compound; symmetry; theory; result
HfNi7P2; I4/mmm; r2SCAN meta-GGA; "absorption of a small sphere in water (400 to 700 nm) 14 μm²/μm³; absorption of a small sphere in water (700 to 1350 nm) 4.1 μm²/μm³"
Li2Cu2TiS4; I-42m; r2SCAN meta-GGA; "electrons per atom (filled shells, Cu 3d) 9.7; band centre from the valence band top (filled shells, Cu 3d) -1.93 eV; electrons per atom (filled shells, Ti 3d) 2.9; band centre from the valence band top (filled shells, Ti 3d) -2.97 eV; electrons per atom (filled shells, S 3p) 4.9; band centre from the valence band top (filled shells, S 3p) -3.33 eV"
HfMnSb; Pnma; r2SCAN meta-GGA; formation energy -0.37 eV per atom
Zr3Co6Ga2; Im-3m; r2SCAN meta-GGA; "mean Bader basin volume (Zr) 16.2 Å³; mean Bader basin volume (Co) 13.1 Å³; mean Bader basin volume (Ga) 15.6 Å³"